compound & method & E_rel (start = 0) [eV] \\
\hline
Si: silicon with 3 Au added and 1 Si removed, in charge state −1, structure c1772f & PBEsol & 0.59 \\
HfO2: the (−111) surface of monoclinic HfO2 with 3 O and 2 H added, structure 2bc6ce & PBEsol & -0.03 \\
Al2O3: α-Al2O3 with 1 Hf, 2 O and 1 H added, and 1 Al removed, in charge state +2, structure 84e5d9 & PBEsol & 0.76 \\
GaN: GaN with 2 N added, in charge state +1, structure adc547 & PBEsol & 0.95 \\
BN: monolayer hexagonal BN with 2 C and 1 Si added, and 1 B and 1 N removed, structure abffad & r2SCAN meta-GGA & -2.79 \\
TiN(001) surface with 3 extra Al and 1 missing N (configuration 376465) & PBEsol & 1.68 \\
In2O3: In2O3 with 2 Sn added and 3 In removed, in charge state −1, structure fdb4d9 & r2SCAN meta-GGA & -0.32 \\
SiO2: α-quartz with 3 O added, in charge state −2, structure b5348b & PBEsol & -0.48 \\
Ru: the Ru(0001) surface with 1 F and 2 H added, structure 68a5b2 & PBEsol & -3.80 \\
ZrO2: monoclinic ZrO2 with 1 C and 2 Si added, and 2 Zr removed, structure 7006e9 & PBEsol & -0.55 \\
Cu: the Cu(111) surface with 2 Si and 2 H added, structure d6472e & PBEsol & -0.49 \\
MgO: MgO with 1 B, 1 O and 2 H added, and 2 Mg removed, in charge state −1, structure 0c2d95 & r2SCAN meta-GGA & -7.73 \\